DFT results

When hafnium tungsten nitride (HfWN$_{2}$) (C2/m, no. 12) is calculated with PET-OMAD-S (machine-learned potential), the enthalpy of formation is -0.98 eV atom⁻¹.
When tantalum vanadium telluride (TaVTe$_{2}$) (R$\bar{3}$m, no. 166) is calculated with LDA, the enthalpy of formation is 0.22 eV atom⁻¹.
We ran PET-OMat-S (machine-learned potential) on titanium palladium nickel silicide (TiPdNi$_{2}$Si$_{4}$) (Pm, no. 6) and found that its enthalpy of formation is -0.39 eV atom⁻¹.
We ran PW91 on TiSSe (P3m1, no. 156) (remark: doubtful: it includes the strain energy of another functional's geometry) and found that its enthalpy of formation is -1.22 eV atom⁻¹.